Task: estimate the SevenNet-l3i5 (machine-learned potential) result for NiAs-type SnCu (P63/mmc).
Answer: lowest optical phonon at the zone centre (negative if imaginary) 93.24 cm⁻¹

Task: estimate the DFT (PBEsol) result for YTiSn (P4/nmm).
Answer: lowest optical phonon at the zone centre (negative if imaginary) 84.18 cm⁻¹, resistivity from phonons at 300 K (in the basal plane) 48.93 μΩ cm, resistivity from phonons at 300 K (along c) 121.9 μΩ cm, electron-phonon coupling constant λ 0.298 and electrons' mean free path at 300 K 3.574 nm